DFT results

| Crystal | Space group | Theory | Modulus of elasticity in shear [GPa] | Young's modulus (Y) [GPa] |
|---|---|---|---|---|
| Hg₃AlTe₃Br₃ | R3, no. 146 | r2SCAN+rVV10 | 10 | 25 |
| Hf4Ir2In5 | P2/m | r2SCAN meta-GGA | 56 | 142 |
| Hf2V2C3 | R-3m | r2SCAN meta-GGA | 107 | 277 |
| Ta3MoNi2B4 | Cm | r2SCAN meta-GGA | 204 | 497 |
| Y2BiInTa2O12 | P2/c | r2SCAN meta-GGA | 59 | 153 |
| beryllium zinc phosphide BeZn₂P₂ | P1, no. 1 | r2SCAN meta-GGA | 44 | 111 |
| Hf₆BSb₂ | P6̄2m, no. 189 | r2SCAN meta-GGA | 83 | 207 |
| BiIn4Sb3O16 | P-1 | r2SCAN meta-GGA | 84 | 218 |
| Ge₂Si₂O₇ | C2/c, no. 15 | r2SCAN meta-GGA | 61 | 153 |
| intermetallic HfRuRh₂In₂ | P4mm, no. 99 | GGA-PBEsol | 64 | 173 |
| titanium cobalt boride TiCoB₃ | Cmcm, no. 63 | r2SCAN meta-GGA | 228 | 539 |
| titanium silicide Ti₂Si | P6₂22, no. 180 | r2SCAN meta-GGA | 107 | 258 |
| TaCrBe | Imma | GGA-PBEsol | 108 | 278 |
| intermetallic LiHf₂Rh | Fm3̄m, no. 225 | GGA-PBEsol | 43 | 117 |
| intermetallic Ti₂PtBe₂ | P4/mbm, no. 127 | r2SCAN meta-GGA | 116 | 283 |
| LuTc₂GeC | Cmcm, no. 63 | r2SCAN meta-GGA | 74 | 195 |
| strontium nickelate | Pnma, no. 62 | r2SCAN meta-GGA | 51 | 130 |
| hafnium nickel silicide HfNi₂Si₂ | I4/mmm, no. 139 | GGA-PBEsol | 84 | 219 |
| zirconium oxide Zr₁₂O₁₃ | Amm2, no. 38 | r2SCAN meta-GGA | 127 | 317 |